formula; space group; case; theory; remark; Be 1s core-electron binding energy shift (ΔCEBE) relative to the pristine lattice [eV]; initial-state contribution to the Be 1s core-level shift relative to the perfect crystal [eV]; core-hole screening component of the beryllium 1s XPS chemical shift vs. the defect-free crystal [eV]
wurtzite BeO; P6_3mc; oxygen divacancy (v_{O}–v_{O}), charge +2, atom: Be with 3 O at 1.59 to 2.06 Å and 1 Be at 2.25 Å, 1.4 Å from the defect; r2SCAN ΔSCF; such values missed their lab check, which had only other elements; 0.85; 1.62; -0.77